DFT results

Formula; Symmetry; Case; Functional; Result
L12 Ni3Sn; Pm-3m; -; r²SCAN; "states at the Fermi level per eV per atom of its element (Ni 3d) 0.68; states at the Fermi level per eV per atom of its element (Sn 5s) 0.012; states at the Fermi level per eV per atom of its element (Sn 5p) 0.046"
Bi5Fe2O12; C2/m; -; r2SCAN+U; distance to the next valence band of its spin 0.00 eV
LuSeO3F; P21/m, monoclinic; -; r²SCAN; "electron density of states mass 1.9 m_e; effective density of conduction states at 300 K 6.5e+19 per cm³; distance to the next conduction band 1.23 eV; hole mass 2.3 m_e; hole density of states mass 5.3 m_e; effective density of valence states at 300 K 3e+20 per cm³"
SnCuY; P63/mmc, hexagonal; 119Sn Mössbauer spectrum; r²SCAN; "isomer shift against CaSnO3 or SnO2 (Sn) 1.63 mm/s; quadrupole splitting (Sn) -0.25 mm/s; field gradient Vzz (Sn) 3.02 ×10²¹ V/m²; field gradient's asymmetry (Sn) 0.00"
AlNi6Ge; P4/mmm, tetragonal; -; r²SCAN; "mean Bader charge (Ni) -0.38 e; mean Bader charge (Al) 2.05 e; mean Bader charge (Ge) 0.23 e"
VEu2SbO7; Ima2, orthorhombic; 121Sb Mössbauer spectrum; r²SCAN; "isomer shift against InSb (Sb) 7.77 mm/s; quadrupole coupling (Sb) -4.12 mm/s; field gradient Vzz (Sb) 9.39 ×10²¹ V/m²; field gradient's asymmetry (Sb) 0.27"
AuPd5P; P4/mmm, tetragonal; -; r²SCAN; "nearest neighbours (Pd–P) 2.41 Å; nearest neighbours (Pd–Au) 2.78 Å"
InCoMg; Pmmm, orthorhombic; -; r²SCAN; "elastic constant (C44) 41.2 GPa; elastic constant (C55) 27.5 GPa; elastic constant (C66) 55.4 GPa"
Be2BaCs2F8; R-3m, rhombohedral; -; r²SCAN; "nearest neighbours (Be–F) 1.54 Å; nearest neighbours (Ba–F) 2.69 Å; nearest neighbours (Cs–F) 2.91 Å"
SrHfAs2O8; C2/m, monoclinic; -; r²SCAN; "quadrupole coupling size (Hf) 1453 MHz; highest NQR line (Hf) 308 MHz; field gradient Vzz (As) -7.95 ×10²¹ V/m²; field gradient's asymmetry (As) 0.07; quadrupole coupling size (As) 59.8 MHz; highest NQR line (As) 29.9 MHz"
barium gadolinium niobate; I4/m, tetragonal; -; r²SCAN; net moment 0.70 μB per atom
AuF2; Immm; -; r2SCAN+rVV10; "elastic constant (C11) 237 GPa; elastic constant (C12) 29.6 GPa; elastic constant (C13) 22.9 GPa; elastic constant (C22) 39.0 GPa; elastic constant (C23) 27.5 GPa; elastic constant (C33) 33.9 GPa"
CoLu6Br10; P-1, triclinic; -; r2SCAN+rVV10; "other spins edge below the valence band top 0.11 eV; other spins edge above the conduction band bottom 0.99 eV"
IrCoRbS3; P21/m, monoclinic; -; r²SCAN; "hole mass (at 4° from [101]) 2.6 m_e; hole mass (along b) 4.9 m_e; hole mass (at 12° from [10−1]) 9.7 m_e"
PdLaSb; F-43m, cubic; -; r2SCAN+rVV10 shifted to the HSE06 gap; "direct absorption at 589 nm 48 per μm; efficiency of an ideal solar cell 0.5 μm thick by direct absorption 10.1 %"
ZrTaSi; Pnma; -; r²SCAN; energy of formation -0.78 eV per atom